- hafnium tin selenide HfSnSe4, atomically thin sheet, constrained to the HfSnS4 lattice: LDA electronic DOS in a window of about ±0.2 eV centered on the Fermi energy 0.204 states/eV per atom
- intermetallic CuSn4 in I4/mmm, constrained to the CuIn4 lattice: LAK electronic DOS in a window of about ±0.2 eV centered on the Fermi energy 0.474 states/eV per atom
- intermetallic YRuBi in F-43m: PBE electronic DOS in a window of about ±0.2 eV centered on the Fermi energy 1.314 states/eV per atom, Fermi-surface average of vF 3.190 10⁵ m/s, G_VRH 33.67 GPa, isotropic Young's modulus in the Voigt–Reuss–Hill (VRH) scheme 89.79 GPa, elastic tensor component C11 149.0 GPa, elastic tensor component C12 60.33 GPa
- intermetallic Cu2NiSn in Amm2, (001) biaxial strain, ε = -2%: PBEsol electronic DOS in a window of about ±0.2 eV centered on the Fermi energy 0.440 states/eV per atom, strain energy per atom 7.470 meV per atom, average in-plane normal stress (+ tensile, − compressive) -4.461 GPa
- intermetallic Mn3Co3Pt2 in P-4m2, under uniaxial strain of +1% in the [001] direction: PBE electronic DOS in a window of about ±0.2 eV centered on the Fermi energy 1.465 states/eV per atom, spin polarisation near the Fermi level -8.03 %, maximum local spin moment 3.271 μB, strain energy per atom 0.460 meV per atom, uniaxial stress (tension positive) 1.073 GPa
- cobalt nickel silicide Co2NiSi6 in P-3m1: PW91 electronic DOS in a window of about ±0.2 eV centered on the Fermi energy 0.228 states/eV per atom
- intermetallic IrInBi in F-43m: TPSS electronic DOS in a window of about ±0.2 eV centered on the Fermi energy 0.451 states/eV per atom, Fermi-surface average of vF 6.884 10⁵ m/s
- L12 TaCo3 in Pm-3m, +0.75% biaxial strain in the (110) plane: BLYP electronic DOS in a window of about ±0.2 eV centered on the Fermi energy 1.048 states/eV per atom, Fermi-surface average of vF 2.430 10⁵ m/s, strain energy per atom 1.905 meV per atom, average in-plane normal stress (+ tensile, − compressive) 3.174 GPa
- LaCu3Pt2 in P6/mmm, -1.6% uniaxial strain along [1-100]: vdW-DF2 electronic DOS in a window of about ±0.2 eV centered on the Fermi energy 0.262 states/eV per atom
- RuNiSi4 in R-3m, at 6 GPa: PBE electronic DOS in a window of about ±0.2 eV centered on the Fermi energy 0.345 states/eV per atom
- Ti3Pb in P63/mmc: PBE electronic DOS in a window of about ±0.2 eV centered on the Fermi energy 1.111 states/eV per atom
- hafnium titanium nitride Hf3TiN4 in Pm-3m, (111) biaxial strain, ε = -1%: PBEsol electronic DOS in a window of about ±0.2 eV centered on the Fermi energy 0.357 states/eV per atom, strain energy per atom 3.423 meV per atom, average in-plane normal stress (+ tensile, − compressive) -5.060 GPa
- Zr2CSn MAX phase in P63/mmc: PBE electronic DOS in a window of about ±0.2 eV centered on the Fermi energy 0.405 states/eV per atom
- TaWS2Se2 in P3m1: LDA electronic DOS in a window of about ±0.2 eV centered on the Fermi energy 0.431 states/eV per atom
- strontium zinc vanadium oxide SrZnVO4 in I4mm: PBE electronic DOS in a window of about ±0.2 eV centered on the Fermi energy 0.501 states/eV per atom, spin polarisation near the Fermi level 77.48 %, maximum local spin moment 0.512 μB
- intermetallic ZrNi5 in F-43m: PBEsol electronic DOS in a window of about ±0.2 eV centered on the Fermi energy 1.155 states/eV per atom